compound	system	theory	remark	equilibrium charge state for E_F = E_VBM of 4H-SiC [e]	lowest-formation-energy charge state at the 4H-SiC conduction band minimum [e]
C interstitial at SiO2/4H-SiC interfaces on the two polar faces	3.3 Å into the amorphous SiO2 from interface 1, the Si face, (0001), of 4H-SiC against SiO2, bonded to 1 O + 1 Si at charge +2, bonded to 1 O + 2 Si at charge -2	HISS	one site in one model; shallow levels aren't counted; includes a wider rearrangement of the stack	2	-1